Relaxed structures from a DFT study of these cases:
- an N dangling bond (backed by two Ga and one Al) with Se in place of the N near the interface of Si3N4 on the polar faces of Al0.25Ga0.75N
- an N dangling bond (backed by two Ga and one Al) near the interface of Si3N4 on the polar faces of Al0.25Ga0.75N

They can include metastable forms and reference structures, such as a clean host or a free molecule. Learned potentials proposed many of the starting structures, and made any amorphous part.

A periodic cell (Al20Ga55H20N145SeSi50), relaxed in r2SCAN:
291
Lattice="11.4786 0 0 -0.4415 11.4701 0 -0.3003 -0.2072 23.7841" pbc="T T T"
H 7.21 10.387 0.017
Se 5.216 8.057 0.233
N 10.199 1.214 0.467
N 0.05 6.626 0.53
N 9.174 4.406 0.678
N 6.995 1.96 0.772
N 3.826 2.721 0.831
N 0.732 3.513 0.839
N 6.108 4.97 0.763
N 10.544 9.692 0.828
N 4.28 11.139 0.778
N 8.366 7.371 0.896
N 2.047 8.912 0.863
N 1.619 0.423 0.952
N 3.046 5.752 0.97
N 7.493 10.458 0.985
Ga 8.732 2.515 1.246
Ga 10.12 7.836 1.328
Al 9.257 10.997 1.315
Ga 6.531 0.275 1.442
Ga 3.338 0.921 1.444
Al 0.39 1.685 1.361
Ga 5.698 3.16 1.401
Ga 10.942 4.879 1.399
Ga 7.856 5.647 1.417
Ga 1.782 7.045 1.387
Al 0.8 10.204 1.442
Ga 2.538 4.056 1.481
Al 4.726 6.109 1.464
Ga 7.133 8.618 1.517
Ga 3.803 9.414 1.506
N 9.222 10.94 3.232
N 0.347 1.756 3.277
N 8.784 2.513 3.253
N 10.962 4.847 3.313
N 10.124 7.852 3.315
N 0.853 10.088 3.343
N 6.519 0.207 3.38
N 3.481 0.957 3.389
N 5.655 3.31 3.358
N 2.564 4.04 3.425
N 7.819 5.534 3.369
N 4.817 6.306 3.362
N 1.735 7.111 3.381
N 6.941 8.621 3.433
N 3.879 9.329 3.418
Ga 1.676 0.452 3.933
Ga 10.088 1.242 3.948
Ga 6.996 2.013 3.939
Ga 9.194 4.29 3.947
Al 3.03 5.82 3.929
Ga 8.335 7.337 3.941
Ga 10.54 9.649 3.942
Ga 3.9 2.75 4.001
Ga 0.789 3.516 3.979
Al 6.096 5.046 3.974
Ga -0.036 6.61 4.001
Al 5.212 8.075 3.973
Al 2.122 8.856 4.005
Ga 7.447 10.431 3.966
Ga 4.336 11.149 4.04
N 1.689 0.462 5.903
N 10.092 1.227 5.899
N 6.985 1.956 5.907
N 3.893 2.748 5.941
N 0.768 3.542 5.932
N 9.251 4.298 5.902
N 6.102 5.039 5.859
N 2.993 5.84 5.853
N 8.332 7.359 5.896
N 5.184 8.126 5.867
N 2.158 8.851 5.904
N 10.532 9.656 5.893
N 7.418 10.455 5.919
N -0.033 6.554 5.953
N 4.364 11.128 5.989
Al 6.544 0.211 6.532
Ga 8.759 2.501 6.516
Ga 5.667 3.259 6.538
Ga 2.565 4.049 6.527
Al 10.977 4.801 6.528
Ga 7.872 5.56 6.487
Ga 4.772 6.32 6.509
Al 1.717 7.093 6.496
Ga 10.105 7.872 6.525
Ga 6.972 8.636 6.487
Al 3.892 9.36 6.518
Ga 9.204 10.915 6.546
Ga 3.449 0.962 6.571
Ga 0.379 1.737 6.567
Ga 0.827 10.145 6.556
N 6.534 0.214 8.436
N 10.989 4.789 8.425
N 7.825 5.553 8.428
N 1.724 7.095 8.385
N 6.941 8.623 8.438
N 3.921 9.326 8.41
N 3.42 1 8.533
N 0.415 1.698 8.537
N 8.755 2.501 8.459
N 5.629 3.282 8.496
N 2.608 4.005 8.489
N 4.825 6.315 8.472
N 10.103 7.91 8.472
N 0.845 10.191 8.529
N 9.208 10.914 8.498
Ga 9.195 4.312 9.029
Al 6.106 5.033 9.046
Ga -0.042 6.603 9.026
Ga 8.311 7.359 9.009
Al 5.221 8.088 9.026
Ga 10.084 1.234 9.113
Ga 6.979 1.996 9.093
Al 3.896 2.756 9.105
Ga 0.839 3.516 9.136
Ga 3.02 5.814 9.088
Ga 2.153 8.856 9.112
Ga 7.424 10.403 9.079
Ga 4.307 11.131 9.064
Al 1.716 0.453 9.175
Ga 10.556 9.69 9.187
N 6.127 5.002 10.942
N -0.019 6.643 10.95
N 8.341 7.381 10.921
N 5.21 8.087 10.914
N 3.901 2.764 11.005
N 9.191 4.313 10.954
N 2.964 5.841 11.037
N 7.429 10.409 11.043
N 4.261 11.047 11.006
N 1.688 0.455 11.103
N 10.067 1.295 11.058
N 7.037 1.979 11.065
N 0.816 3.495 11.137
N 2.179 8.805 11.081
N 10.557 9.754 11.209
Ga 10.964 4.867 11.525
Ga 6.464 0.164 11.586
Al 8.784 2.578 11.579
Ga 5.669 3.23 11.628
Ga 7.858 5.621 11.58
Ga 4.782 6.272 11.552
Ga 10.096 7.9 11.599
Ga 6.982 8.595 11.56
Al 3.927 9.266 11.605
Ga 3.478 0.968 11.711
Al 0.349 1.708 11.658
Al 1.668 7.07 11.674
Ga 2.602 4.058 11.781
Ga 9.129 11.024 11.752
Ga 0.942 10.116 11.866
H 0.222 1.513 13.236
H 3.749 1.13 13.293
N 6.092 0.001 13.418
N 8.939 2.946 13.387
N 6.979 8.284 13.45
N 10.79 5.203 13.453
N 8.072 5.772 13.498
N 5.006 6.111 13.451
N 1.393 7.15 13.548
N 9.99 7.819 13.495
N 4.057 8.693 13.556
N 5.574 3.144 13.723
N 2.951 4.279 13.655
N 9.019 -0.003 13.802
N 1.574 9.83 13.815
H 6.547 3.392 13.941
H -0.018 4.536 13.869
Si 9.144 4.566 13.933
H 4.26 9.628 13.948
Si 8.394 7.416 14.003
Si 5.488 7.619 14.04
Si -0.216 6.843 14.114
Si 4.554 4.658 14.207
H 0.442 2.653 14.29
Si 2.382 8.342 14.314
Si 5.594 1.339 14.436
H 9.318 10.97 14.351
Si 6.954 11.183 14.48
Si 8.834 1.721 14.564
N 0.55 3.389 15.003
N 7.253 1.383 15.139
Si 2.171 3.902 15.117
Si 0.894 10.603 15.106
N 1.521 0.806 15.369
N 10.668 10.647 15.531
N 9.2 4.322 15.603
N 3.368 2.739 15.702
N 8.463 7.857 15.714
N 4.653 0.46 15.765
N 10.09 1.838 15.77
N 5.687 7.653 15.753
N 6.587 10.176 15.786
N 4.708 4.839 15.939
N -0.385 6.796 15.869
Si 10.615 3.46 16.024
N 2.805 8.046 16.006
Si -0.103 0.809 16.13
Si 3.019 1.178 16.136
H 9.045 5.12 16.204
N 1.949 5.258 16.244
Si 7.033 8.588 16.29
Si 9.804 7.586 16.748
Si 4.369 7.929 16.745
N 1.284 10.025 16.75
Si 4.537 3.347 16.831
Si 5.266 10.863 16.771
H 6.423 2.067 16.907
Si 3.444 5.398 17.049
Si 0.5 5.757 17.003
Si -0.366 10.201 17.149
Si 2.509 9.167 17.45
N 4.246 9.575 17.383
N 11.074 4.214 17.465
N 5.697 2.365 17.566
H 6.809 6.045 17.681
N 2.582 1.356 17.781
N 10.299 8.919 17.796
N -0.149 0.316 17.859
N 9.397 6.443 17.949
N 6.858 0.119 18.027
N 3.49 4.008 18.046
N 4.058 6.704 17.952
N 7.087 8.767 18.007
H 2.026 0.619 18.187
N 0.605 6.757 18.442
H 8.764 2.139 18.486
Si 7.925 5.98 18.636
Si 7.383 10.362 18.725
Si 2.666 2.736 18.782
Si 10.07 3.889 18.904
Si 5.912 1.278 18.992
N 9.649 2.208 18.982
N 8.359 4.423 19.186
Si 10.57 6.519 19.229
N 2.112 8.853 19.191
Si 10.37 0.69 19.279
N 8.985 10.675 19.374
Si 10.117 9.303 19.493
Si 6.501 8.129 19.566
Si 4.28 6.274 19.673
N 4.969 -0.066 19.784
N 1.298 3.031 19.82
Si 1.611 7.27 19.793
N 10.935 4.983 19.928
N 3.816 2.302 19.956
N 5.434 4.894 19.992
N 2.569 5.862 20.125
N 7.488 6.853 20.097
N 4.898 7.937 20.124
N 6.399 2.463 20.216
N 9.882 7.783 20.181
N 6.675 9.749 20.176
Si 7.123 4.019 20.287
N 2.138 0.323 20.354
Si 1.72 10.069 20.433
Si 1.129 4.656 20.469
N -0.026 9.887 20.458
Si 3.772 0.747 20.634
Si 4.895 3.37 20.596
Si 4.767 9.753 20.65
Si 1.131 1.603 20.908
N 10.993 0.937 20.999
H -0.384 10.709 20.964
Si 8.693 7.292 21.3
N 0.704 7.368 21.407
H 0.169 8.236 21.372
N 3.141 9.893 21.529
Si 7.211 10.194 21.755
N 8.374 0.32 22.014
N 7.375 4.269 22.021
N 0.783 4.831 22.181
N 9.558 6.015 22.193
N 8.149 8.736 22.172
N 5.531 10.262 22.221
N 4.056 0.959 22.311
N 4.514 3.638 22.254
H 5.552 6.063 22.322
H 7.587 0.862 22.399
Si 9.828 1.276 22.383
N 1.668 2.302 22.393
N 10.126 3.043 22.371
Si -0.149 6.242 22.507
Si 8.965 4.393 22.697
Si 5.797 4.705 22.796
Si 4.032 10.863 22.813
Si 3.419 2.425 22.894
Si 0.376 3.355 22.901
H 8.118 8.428 23.152
H 1.846 8.688 23.628
H 10.283 9.486 23.589

A periodic cell (Al20Ga55H20N145SeSi50, charge +1, net moment 1 μB), relaxed in r2SCAN:
291
Lattice="11.4786 0 0 -0.4415 11.4701 0 -0.3003 -0.2072 23.7841" pbc="T T T"
H 7.199 10.386 0.014
Se 5.203 8.053 0.22
N 10.196 1.214 0.464
N 0.048 6.625 0.53
N 9.174 4.404 0.677
N 6.993 1.959 0.767
N 3.825 2.722 0.827
N 0.731 3.513 0.837
N 6.106 4.968 0.761
N 10.541 9.692 0.824
N 4.278 11.139 0.775
N 1.617 0.425 0.949
N 8.361 7.368 0.893
N 2.044 8.915 0.86
N 3.036 5.753 1.032
N 7.486 10.454 0.981
Ga 8.729 2.512 1.246
Ga 10.112 7.838 1.327
Al 9.251 10.995 1.312
Ga 6.53 0.274 1.443
Ga 3.336 0.917 1.443
Al 0.384 1.682 1.361
Ga 5.699 3.157 1.403
Ga 10.938 4.877 1.401
Ga 7.859 5.643 1.419
Ga 1.752 7.068 1.4
Al 0.794 10.207 1.44
Ga 2.527 4.022 1.486
Al 4.754 6.116 1.474
Ga 7.129 8.616 1.514
Ga 3.801 9.417 1.505
N 9.219 10.939 3.228
N 0.347 1.756 3.275
N 8.782 2.512 3.251
N 10.96 4.846 3.312
N 10.122 7.851 3.311
N 0.851 10.087 3.34
N 6.517 0.207 3.378
N 3.478 0.958 3.388
N 5.654 3.309 3.357
N 2.565 4.046 3.421
N 7.816 5.532 3.368
N 4.811 6.304 3.362
N 1.735 7.108 3.38
N 6.936 8.618 3.428
N 3.877 9.329 3.415
Ga 1.673 0.451 3.935
Ga 10.086 1.24 3.947
Ga 6.995 2.01 3.941
Ga 9.19 4.287 3.949
Al 3.028 5.82 3.944
Ga 8.332 7.336 3.942
Ga 10.537 9.649 3.941
Ga 3.902 2.746 4.003
Ga 0.783 3.515 3.981
Al 6.096 5.041 3.977
Ga -0.043 6.608 4.003
Al 5.21 8.079 3.976
Al 2.121 8.86 4.007
Ga 7.445 10.429 3.965
Ga 4.335 11.15 4.041
N 1.688 0.46 5.903
N 10.091 1.225 5.898
N 6.983 1.955 5.908
N 3.89 2.747 5.94
N 0.769 3.54 5.931
N 9.249 4.296 5.902
N 6.099 5.037 5.861
N 2.991 5.838 5.858
N 8.33 7.358 5.895
N 5.182 8.123 5.867
N 2.156 8.848 5.903
N 10.53 9.654 5.891
N 7.416 10.452 5.917
N -0.033 6.553 5.952
N 4.362 11.126 5.988
Al 6.543 0.208 6.532
Ga 8.758 2.498 6.516
Ga 5.666 3.256 6.54
Ga 2.563 4.046 6.532
Al 10.975 4.799 6.528
Ga 7.871 5.559 6.488
Ga 4.772 6.32 6.514
Al 1.714 7.092 6.501
Ga 10.102 7.871 6.525
Ga 6.97 8.635 6.488
Al 3.89 9.359 6.519
Ga 9.203 10.914 6.544
Ga 3.447 0.959 6.571
Ga 0.377 1.734 6.566
Ga 0.824 10.144 6.555
N 6.533 0.211 8.436
N 10.988 4.786 8.425
N 7.823 5.55 8.429
N 1.724 7.091 8.389
N 6.94 8.62 8.438
N 3.92 9.323 8.411
N 3.419 0.997 8.534
N 0.414 1.696 8.537
N 8.754 2.498 8.458
N 5.627 3.279 8.499
N 2.607 4.001 8.493
N 4.823 6.312 8.476
N 10.102 7.906 8.471
N 0.844 10.188 8.529
N 9.208 10.912 8.496
Ga 9.193 4.309 9.027
Al 6.105 5.03 9.046
Ga -0.045 6.6 9.026
Ga 8.31 7.356 9.008
Al 5.22 8.086 9.026
Ga 10.083 1.231 9.112
Ga 6.979 1.992 9.09
Al 3.896 2.751 9.104
Ga 0.835 3.513 9.134
Ga 3.019 5.811 9.089
Ga 2.152 8.854 9.111
Ga 7.424 10.4 9.076
Ga 4.307 11.128 9.062
Al 1.714 0.45 9.174
Ga 10.555 9.687 9.184
N 6.127 4.999 10.945
N 8.34 7.377 10.92
N 5.209 8.082 10.916
N 3.901 2.759 11.01
N 9.19 4.309 10.953
N 2.965 5.834 11.046
N -0.02 6.639 10.951
N 7.431 10.405 11.04
N 4.261 11.043 11.006
N 1.686 0.452 11.105
N 10.068 1.293 11.058
N 7.037 1.975 11.065
N 0.816 3.493 11.14
N 2.178 8.8 11.082
N 10.556 9.75 11.207
Ga 10.961 4.865 11.523
Ga 4.785 6.27 11.549
Ga 6.466 0.158 11.58
Al 8.784 2.575 11.578
Ga 5.673 3.226 11.618
Ga 7.861 5.618 11.577
Ga 10.094 7.898 11.596
Ga 6.983 8.593 11.557
Al 3.926 9.263 11.602
Ga 3.478 0.958 11.711
Al 0.348 1.704 11.659
Al 1.666 7.067 11.672
Ga 9.131 11.02 11.747
Ga 2.604 4.048 11.761
Ga 0.938 10.111 11.86
H 0.224 1.526 13.241
H 3.747 1.125 13.292
N 6.102 -0.006 13.414
N 8.934 2.944 13.387
N 6.976 8.283 13.449
N 10.781 5.202 13.452
N 8.062 5.77 13.499
N 4.999 6.109 13.456
N 9.988 7.815 13.493
N 1.398 7.131 13.553
N 4.054 8.688 13.557
N 5.582 3.138 13.735
N 2.972 4.266 13.674
N 9.029 -0.008 13.8
N 1.566 9.815 13.814
H 6.561 3.38 13.935
H -0.03 4.534 13.866
Si 9.137 4.564 13.934
H 4.256 9.624 13.947
Si 8.391 7.415 14.004
Si 5.486 7.625 14.042
Si -0.221 6.838 14.114
Si 4.593 4.652 14.224
H 0.447 2.665 14.291
Si 2.382 8.336 14.317
H 9.329 10.967 14.347
Si 5.618 1.33 14.43
Si 6.966 11.172 14.476
Si 8.842 1.715 14.56
N 0.546 3.402 15.004
N 7.263 1.375 15.139
Si 2.151 3.929 15.144
Si 0.893 10.599 15.103
N 1.526 0.805 15.36
N 10.669 10.65 15.531
N 9.194 4.325 15.605
N 3.345 2.768 15.713
N 8.463 7.857 15.714
N 4.657 0.48 15.755
N 10.096 1.842 15.767
N 5.687 7.653 15.754
N 6.588 10.174 15.785
N -0.386 6.799 15.87
Si 10.608 3.465 16.029
N 4.725 4.842 15.95
N 2.806 8.045 16.01
Si -0.101 0.811 16.128
Si 3.023 1.18 16.118
H 9.037 5.125 16.204
N 1.953 5.277 16.252
Si 7.034 8.587 16.293
Si 4.372 7.937 16.747
N 1.285 10.028 16.747
Si 4.552 3.357 16.842
Si 9.803 7.59 16.75
Si 5.271 10.871 16.768
H 6.431 2.07 16.908
Si 0.494 5.768 17.01
Si 3.452 5.41 17.056
Si -0.365 10.203 17.15
N 4.244 9.586 17.374
N 11.078 4.22 17.466
Si 2.509 9.172 17.451
N 5.701 2.364 17.566
H 6.813 6.045 17.682
N 2.589 1.365 17.766
N 10.301 8.922 17.796
N -0.14 0.321 17.858
N 6.86 0.121 18.024
N 3.492 4.009 18.041
N 9.401 6.446 17.953
N 4.066 6.712 17.956
N 7.087 8.769 18.008
H 1.993 0.642 18.143
N 0.606 6.763 18.446
H 8.768 2.144 18.482
Si 7.927 5.982 18.639
Si 7.385 10.365 18.724
Si 2.668 2.736 18.783
Si 10.074 3.893 18.908
Si 5.915 1.276 18.997
N 9.654 2.212 18.978
N 8.365 4.426 19.19
Si 10.571 6.525 19.235
N 2.116 8.857 19.189
Si 10.372 0.694 19.277
N 8.987 10.68 19.37
Si 10.119 9.307 19.494
Si 6.504 8.132 19.569
Si 4.286 6.282 19.68
N 4.973 -0.066 19.783
N 1.303 3.035 19.819
Si 1.614 7.275 19.795
N 3.823 2.303 19.949
N 10.942 4.987 19.932
N 5.435 4.896 19.99
N 2.573 5.865 20.124
N 7.49 6.854 20.099
N 4.901 7.941 20.128
N 6.401 2.465 20.216
N 9.884 7.788 20.185
N 6.678 9.754 20.175
N 2.14 0.329 20.343
Si 7.129 4.018 20.288
Si 1.722 10.074 20.429
Si 1.137 4.661 20.471
N -0.023 9.89 20.457
Si 3.774 0.748 20.63
Si 4.898 3.373 20.596
Si 4.769 9.755 20.65
Si 1.131 1.603 20.905
N 10.995 0.939 20.997
H -0.381 10.71 20.966
Si 8.693 7.296 21.302
N 0.708 7.371 21.408
H 0.175 8.241 21.374
N 3.14 9.898 21.526
Si 7.212 10.198 21.755
N 8.374 0.324 22.011
N 7.378 4.268 22.022
N 0.794 4.836 22.187
N 9.56 6.017 22.194
N 8.15 8.74 22.172
N 5.531 10.262 22.222
N 4.058 0.961 22.307
N 4.51 3.643 22.253
H 5.557 6.062 22.32
H 7.587 0.866 22.397
Si 9.829 1.277 22.38
N 1.669 2.304 22.391
N 10.13 3.047 22.369
Si -0.149 6.245 22.505
Si 8.967 4.394 22.697
Si 5.803 4.704 22.794
Si 4.032 10.864 22.811
Si 3.419 2.423 22.89
Si 0.375 3.355 22.897
H 8.121 8.438 23.153
H 1.84 8.69 23.625
H 10.28 9.485 23.585

A periodic cell (Al20Ga55H20N145SeSi50, charge +1, net moment 1 μB), relaxed in r2SCAN:
291
Lattice="11.4786 0 0 -0.4415 11.4701 0 -0.3003 -0.2072 23.7841" pbc="T T T"
H 7.318 10.358 0.015
Se 5.231 8.058 0.225
N 10.202 1.217 0.47
N 0.054 6.63 0.541
N 9.18 4.406 0.675
N 6.997 1.97 0.775
N 3.826 2.726 0.828
N 0.736 3.516 0.836
N 6.109 4.97 0.763
N 10.548 9.691 0.825
N 4.285 11.146 0.771
N 1.624 0.43 0.947
N 8.366 7.351 0.931
N 2.058 8.912 0.853
N 3.052 5.754 0.968
N 7.504 10.471 1.001
Ga 8.742 2.5 1.237
Ga 10.18 7.858 1.342
Al 9.267 10.998 1.319
Ga 6.535 0.278 1.423
Ga 3.342 0.923 1.437
Al 0.393 1.688 1.357
Ga 5.691 3.153 1.401
Ga 10.95 4.875 1.401
Ga 7.842 5.564 1.45
Ga 1.793 7.048 1.385
Al 0.807 10.208 1.421
Ga 2.54 4.058 1.479
Al 4.728 6.113 1.466
Ga 7.101 8.67 1.524
Ga 3.808 9.425 1.497
N 9.23 10.941 3.238
N 0.352 1.757 3.275
N 8.788 2.514 3.251
N 10.964 4.845 3.314
N 10.11 7.844 3.301
N 0.854 10.083 3.33
N 6.524 0.204 3.371
N 3.484 0.957 3.386
N 5.658 3.312 3.359
N 2.568 4.041 3.424
N 7.824 5.542 3.371
N 4.821 6.306 3.363
N 1.735 7.111 3.38
N 6.954 8.612 3.424
N 3.886 9.328 3.411
Ga 1.679 0.449 3.924
Ga 10.094 1.244 3.947
Ga 6.999 2.009 3.932
Al 3.031 5.819 3.929
Ga 10.544 9.652 3.937
Ga 3.901 2.748 3.999
Ga 0.795 3.514 3.978
Ga 9.203 4.282 3.952
Al 6.092 5.044 3.979
Ga -0.033 6.606 3.998
Ga 8.336 7.337 3.97
Al 5.214 8.074 3.971
Al 2.127 8.856 3.998
Ga 7.455 10.437 3.965
Ga 4.342 11.15 4.034
N 1.692 0.459 5.898
N 10.095 1.225 5.899
N 6.988 1.954 5.905
N 3.895 2.746 5.941
N 0.772 3.54 5.933
N 9.252 4.297 5.904
N 6.105 5.037 5.862
N 2.997 5.838 5.854
N -0.032 6.554 5.949
N 8.334 7.357 5.907
N 5.19 8.124 5.864
N 2.162 8.849 5.9
N 10.535 9.649 5.888
N 7.42 10.45 5.917
N 4.367 11.126 5.985
Al 6.547 0.208 6.527
Ga 8.761 2.496 6.513
Ga 5.67 3.254 6.535
Ga 2.568 4.046 6.525
Al 10.98 4.799 6.526
Ga 7.874 5.554 6.493
Ga 4.774 6.319 6.508
Al 1.72 7.091 6.492
Ga 10.111 7.871 6.529
Ga 6.972 8.638 6.491
Al 3.895 9.359 6.513
Ga 0.831 10.143 6.549
Ga 9.209 10.913 6.54
Ga 3.451 0.958 6.565
Ga 0.383 1.733 6.562
N 6.537 0.21 8.434
N 10.991 4.786 8.424
N 7.826 5.55 8.432
N 1.728 7.089 8.386
N 6.943 8.619 8.44
N 3.923 9.322 8.408
N 3.422 0.994 8.531
N 0.418 1.695 8.536
N 8.758 2.498 8.457
N 5.631 3.279 8.498
N 2.611 4 8.493
N 4.826 6.311 8.476
N 10.105 7.905 8.473
N 0.848 10.186 8.525
N 9.212 10.911 8.493
Ga 9.197 4.308 9.025
Al 6.108 5.029 9.044
Ga -0.04 6.599 9.024
Ga 8.314 7.356 9.007
Al 5.222 8.085 9.023
Ga 10.087 1.23 9.108
Ga 6.983 1.991 9.085
Al 3.899 2.747 9.096
Ga 0.838 3.511 9.127
Ga 3.021 5.808 9.085
Ga 2.155 8.852 9.106
Ga 7.429 10.401 9.073
Ga 4.31 11.126 9.057
Al 1.717 0.447 9.169
Ga 10.559 9.688 9.181
N 6.129 4.999 10.946
N -0.017 6.639 10.95
N 8.342 7.377 10.919
N 5.21 8.08 10.914
N 3.906 2.754 11.008
N 9.193 4.31 10.951
N 7.434 10.404 11.038
N 4.265 11.041 11.003
N 1.687 0.449 11.1
N 10.07 1.292 11.056
N 7.041 1.975 11.062
N 0.819 3.492 11.139
N 2.967 5.828 11.053
N 2.18 8.797 11.079
N 10.559 9.749 11.203
Ga 10.962 4.866 11.521
Ga 4.789 6.271 11.546
Ga 6.469 0.158 11.575
Al 8.788 2.575 11.575
Ga 5.678 3.225 11.609
Ga 7.865 5.62 11.575
Ga 10.096 7.898 11.593
Ga 6.984 8.594 11.553
Al 3.927 9.261 11.599
Ga 3.478 0.95 11.708
Al 0.35 1.702 11.656
Ga 2.609 4.037 11.741
Al 1.666 7.066 11.671
Ga 9.134 11.019 11.745
Ga 0.939 10.108 11.857
H 0.23 1.538 13.239
H 3.726 1.122 13.286
N 6.112 0.003 13.411
N 8.934 2.948 13.384
N 10.776 5.207 13.448
N 6.974 8.284 13.444
N 8.057 5.773 13.499
N 4.99 6.114 13.458
N 9.988 7.818 13.489
N 1.404 7.121 13.555
N 4.053 8.691 13.554
N 5.592 3.141 13.745
N 2.994 4.246 13.692
N 9.038 -0.007 13.795
N 1.561 9.81 13.811
H 6.576 3.379 13.929
H -0.038 4.537 13.863
Si 9.134 4.568 13.934
H 4.253 9.628 13.945
Si 8.391 7.419 14.005
Si 5.485 7.634 14.043
Si -0.224 6.841 14.115
Si 4.625 4.658 14.238
H 0.452 2.679 14.289
Si 2.382 8.336 14.319
H 9.34 10.969 14.345
Si 5.647 1.335 14.432
Si 6.977 11.171 14.473
Si 8.854 1.716 14.555
N 0.541 3.42 15.001
N 7.279 1.375 15.14
Si 0.895 10.602 15.1
Si 2.13 3.961 15.166
N 1.535 0.811 15.35
N 10.673 10.66 15.527
N 9.188 4.33 15.605
N 4.664 0.508 15.746
N 3.324 2.802 15.722
N 8.463 7.865 15.71
N 10.105 1.849 15.76
N 5.688 7.66 15.752
N 6.586 10.179 15.779
N -0.387 6.806 15.867
Si 10.602 3.475 16.033
N 4.738 4.855 15.957
N 2.809 8.049 16.008
Si -0.096 0.817 16.127
Si 3.03 1.186 16.104
H 9.026 5.127 16.207
N 1.954 5.301 16.257
Si 7.037 8.593 16.297
Si 4.375 7.952 16.748
N 1.287 10.035 16.741
Si 9.802 7.6 16.752
Si 5.278 10.884 16.769
H 6.445 2.087 16.911
Si 4.571 3.378 16.853
Si 0.487 5.782 17.017
Si 3.454 5.431 17.062
Si -0.363 10.211 17.151
N 4.241 9.604 17.363
N 11.081 4.229 17.464
Si 2.508 9.18 17.454
N 5.709 2.378 17.563
H 6.818 6.059 17.693
N 2.595 1.386 17.751
N 10.301 8.931 17.791
N -0.127 0.334 17.854
N 9.403 6.449 17.947
N 6.861 0.137 18.014
N 3.491 4.016 18.03
N 4.07 6.726 17.957
N 7.085 8.778 18.005
H 1.954 0.681 18.097
N 0.606 6.769 18.447
H 8.75 2.155 18.508
Si 7.931 6.005 18.654
Si 7.379 10.374 18.725
Si 2.667 2.746 18.788
Si 10.069 3.903 18.909
Si 5.92 1.284 19.001
N 9.656 2.221 18.965
N 8.363 4.438 19.188
Si 10.568 6.531 19.236
N 2.114 8.864 19.183
Si 10.37 0.701 19.274
N 8.986 10.69 19.346
Si 10.114 9.313 19.498
Si 6.509 8.143 19.58
Si 4.29 6.303 19.69
N 4.975 -0.043 19.775
N 1.3 3.046 19.812
Si 1.611 7.285 19.798
N 3.823 2.317 19.948
N 10.936 4.993 19.932
N 5.432 4.907 19.988
N 2.573 5.873 20.118
N 7.503 6.876 20.106
N 4.901 7.949 20.13
N 6.405 2.481 20.211
N 9.901 7.791 20.177
N 6.649 9.776 20.164
N 2.142 0.344 20.329
Si 7.129 4.037 20.288
N -0.019 9.905 20.445
Si 1.726 10.088 20.423
Si 1.13 4.67 20.472
Si 3.774 0.756 20.631
Si 4.901 3.381 20.597
Si 4.795 9.78 20.653
Si 1.13 1.612 20.901
N 10.995 0.951 20.988
H -0.38 10.716 20.966
Si 8.696 7.398 21.332
N 0.712 7.381 21.413
H 0.174 8.248 21.375
N 3.148 9.92 21.512
Si 7.268 10.137 21.763
N 8.383 0.319 21.994
N 7.377 4.278 22.024
N 0.782 4.842 22.184
N 9.551 6.043 22.216
N 8.209 8.783 22.17
N 5.547 10.266 22.224
H 7.577 0.861 22.329
N 4.061 0.971 22.306
N 4.514 3.647 22.253
H 5.559 6.068 22.327
Si 9.818 1.275 22.37
N 1.669 2.312 22.385
N 10.127 3.05 22.37
Si -0.156 6.254 22.506
Si 8.974 4.407 22.685
Si 5.8 4.705 22.793
Si 4.054 10.872 22.803
Si 3.419 2.43 22.89
Si 0.375 3.361 22.896
H 1.855 8.685 23.618
H 10.191 9.458 23.585
H 7.994 7.287 23.705
